1. Ca2Pd3NiAs4 (P-4m2, no. 115), neutral native Ni interstitial (Ni_i), simulation box of 30 atoms: HSE06 average DOS within approximately ±0.4 eV of the Fermi level 0.354 states/eV per atom
2. TaMo3S7Te (P3m1), neutral S vacancy (site 1 of 7), 36-atom cell: HSE12s average DOS within approximately ±0.4 eV of the Fermi level 0.085 states/eV per atom
3. ordered TaWS3.5Te0.5 (P3m1, no. 156): HSE06+D3(BJ) average DOS within approximately ±0.4 eV of the Fermi level 0.298 states/eV per atom
4. Mo7Ag (C2/m, no. 12), neutral Mo-on-Ag antisite (MoAg), simulation box of 32 atoms: r2SCAN+rVV10 average DOS within approximately ±0.4 eV of the Fermi level 0.639 states/eV per atom